Computed values

HSE06 ΔSCF on r2SCAN+rVV10 geometries run on a-HfO2 functionalized with OH at 6.7 groups/nm², surface Hf atom (bonded to 6 O, and to N of the adsorbate; 3.0 Å below the adsorbate-free surface's top heavy atom) beside reacted Sn(NMe2)4 (turned into C8H25N4Sn (with H from the slab, on Hf and O)), adsorbed at a surface density of 0.84 × 10¹⁴ per cm² (remark: its lab check passed, but had no case like this; one small patch, and a learned potential made the glass; its calibration, in a metal, may not carry over; other products may be lower; less sure for a transition metal in a compound) finished: Hf 4f7/2 XPS peak position on a binding-energy scale zeroed at the adsorbate-free surface's vacuum level and calibrated with one measured line = 20.95 eV